First-principles data

## Ba₂TiO₄ (Fmm2, no. 42)
r²SCAN results
calculated direct band gap: 2.73 eV

## Ti₂Ta₃C₄O (R3̄m, no. 166)
r²SCAN results
ΔEf: -1.19 eV atom⁻¹